We ran hybrid DFT (HSE06) on an N dangling bond (backed by two Si) near the interface of Si2N2O on Si(001) (3.2 Å into the amorphous Si2N2O from interface 2, total charge 0, reaction: N• + H2 → N-H + H) (remark: one path at one site in one model; not checked against measurements) and found that its total-energy change from separated reactants to separated products is -0.60 eV. We ran HISS on a Si dangling bond (backed by three Si, a centre of the Pb family) near the interface of HfO2/SiO2 on Si(110) (0.9 Å into the Si from interface 1, the upper (110) face of Si against SiO2, total charge 0, reaction: Si• + H2 → Si-H + H) (remark: one path at one site in one model; the same calculation in HSE06 missed its lab check) and found that its total-energy change from separated reactants to separated products is 1.45 eV. When a Si dangling bond back-bonded to two O atoms and one Si atom near the SiO₂/Si₀.₇₅Ge₀.₂₅(110) interface (Si₀.₇₅Ge₀.₂₅ strained to Si) (1.4 Å into the amorphous SiO2 from interface 1, total charge 0, reaction: Si• + H2 → Si-H + H) is calculated with HISS (remark: one path at one site in one model; the same calculation in HSE06 missed its lab check), the total-energy change from separated reactants to separated products is 0.64 eV. When an In dangling bond (back-bonded to two As and one O) near the Al₂O₃/In-terminated InAs(001) interface (0.7 Å into the InAs from interface 2, the lower cation-terminated (001) face of InAs against Al2O3, total charge 0, reaction: In• + H2 → In-H + H) is calculated with HISS (remark: one path at one site in one model; not checked against measurements), the total-energy change from separated reactants to separated products is 1.93 eV.